Computed values

We ran r²SCAN+rVV10 on an Al atom (in AlBr2; bonded to 2 Br, and to 3 N of the surface) of the adsorbed product of the step N-H* + AlBr3 → N-AlBr2* + HBr on AlN(10-10) surface with every topmost Al capped by one NH2 and every topmost N by one H (adsorption density 1.08 nm⁻²) (remark: the product may have lower forms) and found that its shortest bond length Al-Br is 2.39 Å, its longest bond length Al-Br is 2.40 Å, its shortest bond length Al-N (to the surface) is 1.94 Å, its longest bond length Al-N (to the surface) is 2.13 Å and its height above the adsorbate-free surface's top heavy atom is 0.2 Å.